Relaxed structures from a DFT study of Al on Ga's site near the interface of amorphous Al2O3 on amorphous InGa3Zn2O8

They can include metastable forms and reference structures, such as a clean host or a free molecule. Learned potentials proposed many of the starting structures, and made any amorphous part.

A periodic cell (Al105Ga59In20O316Zn40), relaxed in HSE06:
540
Lattice="11 11 0 -11 11 0 0 0 25.3497" pbc="T T T"
Ga -2.636 3.939 0.22
O -3.142 9.362 0.221
O 7.858 9.361 0.221
Ga -2.632 14.937 0.216
O 0.274 9.897 0.271
O 0.269 20.899 0.274
In 2.527 3.901 0.401
In 2.528 14.891 0.394
O -5.393 7.189 0.706
O 5.605 7.192 0.702
Zn -3.475 11.307 0.697
Zn 7.515 11.301 0.698
Zn -7.421 11.687 0.669
Zn 3.585 11.678 0.671
Ga -1.424 9.085 0.92
Ga 5.536 16.238 0.944
Ga -1.425 20.084 0.923
Ga 3.441 7.335 0.987
Ga -5.461 16.244 0.952
Ga 3.43 18.328 0.978
O -2.063 5.493 1.147
O 3.681 5.466 1.121
O -2.063 16.492 1.143
O 3.679 16.461 1.114
In -0.032 6.191 1.234
O 1.509 7.714 1.177
O -5.219 14.191 1.197
O 5.779 14.182 1.194
In -0.032 17.189 1.231
O 1.504 18.714 1.172
O -2.026 2.861 1.598
O -2.018 13.86 1.591
Zn -0.068 13.882 1.648
O 0.329 0.994 1.729
Zn -0.077 2.881 1.651
O -7.731 10.13 1.745
O 0.333 11.993 1.729
O -8.041 13.309 1.673
O 2.961 13.303 1.672
O 3.274 10.122 1.75
Zn -9.571 9.687 1.885
Zn 1.43 9.692 1.885
O -2.029 10.542 2.139
O 8.966 10.537 2.146
O -4.724 11.364 2.195
O 6.269 11.352 2.201
O 0.726 4.486 2.341
O -1.135 7.802 2.323
O 0.724 15.487 2.347
O -1.133 18.799 2.324
Ga -4.962 13.109 2.617
Ga 6.037 13.1 2.615
O -7.081 7.818 2.745
O -5.023 5.516 2.781
Zn -2.706 6.416 2.77
O 3.925 7.816 2.761
O -5.023 16.524 2.791
Zn -2.708 17.417 2.763
O -3.764 8.005 3.099
O 7.237 8.001 3.116
Ga -0.722 11.392 3.127
Ga 10.279 11.387 3.127
Zn -2.325 3.675 3.277
Ga -5.399 7.295 3.31
Ga 5.603 7.296 3.349
Zn -2.312 14.676 3.27
Ga -7.163 9.892 3.455
Ga 3.841 9.881 3.462
In -3.723 10.011 3.467
In 7.276 10.008 3.479
Ga -8.184 13.03 3.458
Ga 2.818 13.024 3.457
O 0.365 9.848 3.589
O 0.364 20.843 3.589
O 0.927 6.739 3.895
O 7.273 13.448 3.94
O -3.725 13.463 3.937
O 4.644 13.549 3.857
O -6.356 13.556 3.859
Zn -6.242 15.593 3.913
Zn 4.763 15.584 3.905
O 0.938 17.739 3.898
Ga -0.306 8.094 3.959
Ga -0.304 19.087 3.962
Ga 1.242 4.827 4.076
O -8.142 11.37 4.141
O 2.865 11.364 4.144
Ga 1.248 15.829 4.08
O -1.007 1.827 4.287
O -2.322 5.24 4.307
Zn 2.783 7.141 4.295
O -1.005 12.839 4.283
O -2.311 16.243 4.299
Zn 2.794 18.144 4.289
O 5.407 9.737 4.396
O -5.592 9.758 4.381
O 1.744 2.963 4.577
O 1.752 13.962 4.576
O 3.08 5.217 4.658
O 3.091 16.216 4.665
O -2.395 10.683 4.948
O -8.055 8.926 5.008
O 2.94 8.918 5.021
O 8.601 10.669 4.966
O -5.879 7.221 5.139
Zn -9.414 10.345 5.115
Zn 1.587 10.346 5.117
O 5.123 7.205 5.175
Ga -2.709 12.526 5.207
Ga 8.292 12.515 5.213
O -0.992 8.037 5.631
Ga -5.537 13.469 5.565
Ga 5.465 13.459 5.564
O -5.107 15.274 5.629
O 5.892 15.263 5.621
O -0.98 19.03 5.638
O 0.498 4.703 5.815
O 0.513 15.702 5.824
Zn -0.313 2.909 5.869
Zn -0.304 13.908 5.868
Ga 4.587 8.836 5.978
Ga -6.399 8.853 5.956
O -4.374 12.168 6.11
O 6.622 12.154 6.109
In -3.206 4.974 6.209
In -3.199 15.977 6.194
Zn 4.796 16.868 6.412
O -2.26 2.85 6.503
In 2.416 3.879 6.517
Zn 4.79 5.854 6.459
O -2.26 13.863 6.498
In 2.431 14.868 6.519
Zn -0.275 6.348 6.574
Zn -0.263 17.345 6.589
In -1.903 9.588 6.702
In 9.103 9.575 6.719
O 0.573 10.314 6.704
O 4.036 13.445 6.744
O -6.968 13.464 6.738
O 0.578 21.303 6.706
O -6.476 10.445 6.975
O 4.521 10.426 6.996
O -3.92 9.189 7.228
O 7.085 9.178 7.26
Ga -4.711 10.831 7.375
Ga 6.289 10.817 7.372
O 0.949 2.486 7.461
O -1.829 5.729 7.466
O 1.287 7.088 7.478
O 0.957 13.479 7.454
O -1.835 16.732 7.462
O 1.313 18.072 7.49
O 3.565 5.109 7.743
O -4.701 6.018 7.653
O 3.617 16.094 7.733
O -4.711 16.998 7.702
O 4.203 8.037 7.805
O -6.786 8.051 7.771
Ga 0.836 8.779 7.793
Zn -9.509 11.613 7.773
Zn 1.5 11.608 7.785
Ga 0.849 19.764 7.794
O -2.142 11.274 8.082
O 8.878 11.267 8.104
Ga -6.569 12.945 8.447
O -0.906 8.886 8.492
Ga 4.44 12.925 8.454
In -2.961 13.223 8.486
In 8.045 13.213 8.497
O -0.894 19.849 8.482
Zn 2.82 6.697 8.703
Ga -7.144 9.79 8.651
Ga 3.852 9.779 8.679
O -4.885 12.185 8.692
O 6.121 12.162 8.696
Zn 2.873 17.709 8.695
In -4.831 7.833 8.77
In 6.156 7.825 8.807
O -8.962 9.533 8.918
O 2.026 9.534 8.924
O -7.852 11.747 8.878
O 3.151 11.738 8.901
Ga 5.445 15.839 8.943
O -3.88 3.992 9.05
Ga -5.52 15.85 9.024
O -3.859 14.99 9.131
Ga 0.377 2.751 9.236
Zn -2.223 5.127 9.234
Ga 0.377 13.746 9.228
Zn -2.204 16.125 9.236
O -1.345 3.227 9.546
O -1.346 14.215 9.525
O -5.526 9.715 9.612
O 5.462 9.699 9.65
O 0.266 0.887 9.726
O 0.263 11.879 9.706
O -6.515 14.32 9.652
O 4.491 14.305 9.655
Ga -1.397 10.938 9.78
Ga 9.601 10.956 9.813
O 1.616 14.963 9.845
O 1.603 3.967 9.88
Ga -1.516 7.927 9.932
Ga -1.516 18.92 9.932
O -6.14 6.303 9.964
O -3.235 7.34 9.977
O -3.233 18.325 9.997
O 4.881 6.291 10.056
O -0.962 6.247 10.373
Zn -9.052 11.065 10.369
Zn 1.93 11.057 10.387
O -0.932 17.245 10.353
O 2.08 6.902 10.627
Zn 6.296 11.246 10.567
Zn -4.709 11.251 10.558
O -2.778 12.005 10.564
O 8.218 12.026 10.575
O 2.119 17.93 10.64
Ga 3.087 14.357 10.836
Ga 3.096 3.389 10.853
O -1.204 9.486 11.002
O -1.212 20.483 11
In 0.694 5.406 11.206
In 0.742 16.427 11.169
O -8.008 9.81 11.347
O 2.975 9.797 11.36
O -8.53 12.778 11.528
O 2.45 12.768 11.541
In -1.839 2.607 11.692
Zn -3.16 6.32 11.743
In -1.858 13.586 11.667
Zn -3.183 17.298 11.749
Al 4.478 6.351 11.792
Ga 4.441 17.374 11.766
Ga 2.214 8.256 11.896
Ga 2.207 19.294 11.915
O 3.661 4.711 12.035
O -0.028 14.553 11.989
O 3.568 15.672 12.048
O -0.018 3.552 12.08
O -2.806 4.459 12.144
O -5.659 12.021 12.076
O 5.333 12.021 12.075
O -2.784 15.449 12.165
O -4.92 6.919 12.416
O 6.046 6.863 12.439
Zn 3.703 11.136 12.548
Zn -7.307 11.162 12.54
O -0.691 1.068 12.82
Ga 1.085 1.546 12.796
O -0.677 12.102 12.843
Ga 1.107 12.552 12.844
O 3.542 7.422 12.933
Ga -1.131 9.1 12.853
Ga -1.145 20.094 12.854
O -2.489 7.846 12.968
O 0.648 8.325 12.998
O 3.501 18.468 12.989
O -2.504 18.836 12.958
O 0.633 19.32 13
O 0.663 5.651 13.303
O 0.632 16.645 13.286
Ga -4.788 12.846 13.427
Ga 6.204 12.862 13.418
Ga 6.742 8.216 13.541
O -9.015 11.066 13.515
O 2.005 11.082 13.543
Ga -4.246 8.243 13.552
O -2.946 13.1 13.625
O 8.046 13.106 13.617
O -4.982 14.652 13.709
O 6.01 14.668 13.693
Al 0.071 15.055 13.704
Al -3.16 4.095 13.835
O -4.413 10.037 13.798
O 6.565 10.011 13.783
Zn -6.85 15.141 13.781
Zn 4.138 15.149 13.78
Al 0.156 4.066 13.85
Al -3.16 15.082 13.851
O 1.384 2.803 14.043
O 1.312 13.866 14.079
Al 0.725 7.067 14.286
Al 0.718 18.053 14.282
O -1.264 10.026 14.437
O 9.726 10.02 14.438
O -1.456 4.026 14.602
Ga -1.531 11.947 14.591
Ga 9.462 11.943 14.576
O -1.438 15.027 14.61
O -3.48 5.611 14.799
Al -7.239 7.498 14.833
Al 3.774 7.494 14.783
O -3.479 16.601 14.809
O 4.232 5.706 15.026
O 4.234 16.71 15.031
O -5.201 7.616 15.102
O 5.793 7.608 15.101
O -7.598 9.303 15.092
O 3.413 9.289 15.083
Al -8.957 10.48 15.149
O -5.454 12.355 15.135
O 5.537 12.353 15.119
Al 2.056 10.476 15.171
O 2.131 6.814 15.256
O -0.642 7.286 15.339
Al -4.489 10.84 15.334
Al 6.498 10.831 15.313
O 2.112 17.784 15.267
O -0.649 18.283 15.334
O 3.338 3.436 15.514
O 3.331 14.435 15.508
Al -5.094 5.794 15.634
Al -5.098 16.792 15.642
Al -2.204 6.497 15.741
Al 1.519 2.521 15.818
Al -2.209 17.497 15.753
O -0.424 1.913 15.872
O 0.863 4.304 15.876
Al 2.568 5.138 15.86
Al -1.013 9.001 15.944
O -2.896 11.373 15.921
O 8.087 11.377 15.903
O -0.424 12.908 15.895
Al 1.488 13.522 15.853
Al 2.585 16.129 15.892
Al -1.011 19.998 15.943
O 0.717 9.658 16.041
O -8.662 11.962 16.047
O 2.334 11.972 16.048
O 0.717 20.659 16.036
O -2.693 8.221 16.096
O 0.892 15.285 16.115
O -2.694 19.223 16.1
Al -6.16 13.703 16.176
Al 4.834 13.698 16.168
Al -1.136 3.566 16.382
Al -1.108 14.574 16.402
O -5.217 9.803 16.528
O 5.779 9.799 16.522
O -5.132 15.132 16.499
O 5.87 15.126 16.484
Al -4.364 8.215 16.745
Al 6.635 8.216 16.749
Al 4.117 9.34 16.732
Al -6.884 9.363 16.732
O -1.947 5.184 16.936
O -1.94 16.183 16.941
O -2.829 2.873 16.963
O 4.124 7.638 17.033
O -6.891 7.653 17.004
O -2.826 13.875 16.956
O -4.247 6.376 17.18
O -4.236 17.379 17.179
Al -3.612 4.421 17.366
Al -3.603 15.421 17.368
Al -2.933 12.217 17.483
Al 8.056 12.208 17.471
O 2.656 5.308 17.605
O -8.037 10.204 17.637
O 2.954 10.199 17.614
O 2.716 16.318 17.63
O -6.596 12.95 17.668
O 4.407 12.946 17.663
O 1.642 2.578 17.765
Al 1.207 9.624 17.774
O 1.641 13.536 17.809
Al 1.214 20.629 17.768
Al -8.222 12.033 17.912
Al 2.778 12.028 17.917
O -0.719 9.12 18.107
O -0.714 20.125 18.102
O -0.577 3.481 18.192
Al 2.947 6.976 18.153
O 1.49 7.96 18.235
O -0.594 14.468 18.223
Al 1.265 15.352 18.24
Al 2.957 17.989 18.157
O 1.495 18.967 18.234
Al 1.281 4.344 18.336
O -4.363 11.622 18.334
O 6.636 11.614 18.334
Al 0.027 1.813 18.524
O -4.065 8.537 18.471
O 6.935 8.537 18.475
O -1.534 11.823 18.488
O 9.466 11.823 18.468
O 0.214 5.739 18.591
O -10.003 11.224 18.574
O 0.989 11.202 18.599
Al 0.031 12.81 18.557
O 0.213 16.747 18.576
Al -3.657 6.836 18.936
Al -3.653 17.835 18.939
Al -1.441 5.07 18.951
Al -0.155 7.443 18.955
Al -1.432 16.068 18.958
Al -0.151 18.444 18.953
O -3.397 4.787 19.084
O -1.911 6.872 19.081
O -3.395 15.788 19.088
O -1.909 17.874 19.086
Al -5.764 12.556 19.214
Al 5.238 12.551 19.209
Al -1.438 10.256 19.343
Al 9.561 10.26 19.335
Al -4.524 10.066 19.391
Al 6.474 10.061 19.398
O -6.182 9.363 19.645
O 4.811 9.359 19.642
O -7.503 11.938 19.665
O 3.506 11.927 19.66
O 3.554 6.797 19.779
O 3.562 17.818 19.785
O 1.958 15.264 20.037
O 1.974 4.254 20.066
O -4.943 6.443 20.096
O 6.055 6.443 20.094
O -4.943 13.915 20.134
O 6.059 13.912 20.13
O 0.575 1.907 20.238
O -2.935 10.085 20.22
O 8.069 10.091 20.217
O 0.568 12.89 20.269
Al 1.078 11.146 20.485
Al -9.914 11.16 20.467
Al -4.762 15.703 20.525
Al 6.233 15.702 20.524
Al -5.998 7.84 20.635
Al 5 7.838 20.628
O -8.805 9.75 20.586
O 2.197 9.741 20.594
O -5.184 11.469 20.624
O 5.819 11.465 20.624
O -1.127 4.707 20.675
O 0.281 7.498 20.674
Al -7.128 10.471 20.673
Al 3.871 10.468 20.673
O -1.124 15.712 20.681
O 0.283 18.503 20.672
Al 3.033 5.497 20.822
O -0.466 10.319 20.778
Al 3.025 16.492 20.794
O -0.459 21.335 20.763
Al 1.396 3.04 21.241
Al 1.401 14.056 21.219
O 4.457 4.599 21.39
O 4.452 15.597 21.377
Al 0.133 5.832 21.53
Al 1.819 8.15 21.532
Al -4.335 12.823 21.482
Al 6.667 12.822 21.479
Al 0.143 16.832 21.528
Al 1.824 19.153 21.525
O -4.654 8.603 21.595
O 6.347 8.611 21.58
O 1.89 6.251 21.925
O -7.315 8.223 21.881
O 3.684 8.203 21.879
Al -3.296 9.581 21.884
Al 7.708 9.583 21.879
O 1.9 17.258 21.914
O -3.73 4.88 22.032
O -2.661 13.352 21.976
O 8.34 13.352 21.977
O -3.726 15.883 22.033
Al -2.042 4.221 22.144
Al -2.04 15.223 22.144
O 2.768 13.448 22.238
O -9.901 11.411 22.263
O 1.098 11.385 22.282
O -8.23 13.453 22.251
O 0.499 3.986 22.391
O 0.516 14.996 22.388
O -6.995 10.943 22.477
O 4.004 10.938 22.476
Al -0.284 10.172 22.593
Al 4.216 14.383 22.645
Al -0.279 21.183 22.579
O -1.815 9.059 22.718
Al -6.78 14.385 22.655
O -1.808 20.063 22.707
O -1.13 6.039 22.764
O -3.803 11.105 22.846
O 7.2 11.103 22.845
O 5.707 13.448 22.84
O -5.291 13.451 22.844
O -1.12 17.042 22.766
O 0.901 8.818 23.036
Al -8.432 11.826 23.035
Al 2.567 11.826 23.035
O 0.906 19.834 23.031
Al -4.35 5.774 23.438
O -5.916 6.407 23.419
O 5.087 6.406 23.42
Al -4.347 16.774 23.439
Al -1.673 7.477 23.543
Al -6.71 7.925 23.478
Al 4.291 7.921 23.479
Al -5.535 10.817 23.514
Al 5.466 10.815 23.509
Al -2.475 12.364 23.461
Al 8.525 12.361 23.461
Al -1.668 18.481 23.537
O -1.68 3.782 23.942
O -0.974 11.479 23.871
O 10.03 11.48 23.863
O -1.674 14.78 23.937
O -3.343 7.115 24.029
O -3.34 18.119 24.023
Al 0.085 3.972 24.064
O -5.539 9.155 24.135
O 5.464 9.153 24.127
Al 0.092 14.975 24.057
O -6.893 14.483 24.414
O 4.106 14.477 24.406
O 2.964 8.03 24.637
O 2.96 19.03 24.633
O -8.853 11.556 24.687
O 2.153 11.56 24.691
O -4.309 4.591 24.827
Al 1.128 8.39 24.779
Al -5.236 13.594 24.767
Al 5.763 13.589 24.762
O -4.306 15.594 24.828
Al 1.124 19.396 24.773
O -5.829 11.864 24.902
O 5.175 11.858 24.901
O -3.419 12.911 24.863
O 7.58 12.906 24.864
O 0.966 5.152 25.012
O -0.662 7.707 24.986
Al -4.352 8.194 25.05
Al 6.649 8.194 25.046
O 0.968 16.151 25.013
O -0.662 18.71 24.983
O 0.558 2.597 25.063
O 0.563 13.598 25.059
Al 0.436 0.755 25.213
Al 0.44 11.755 25.212
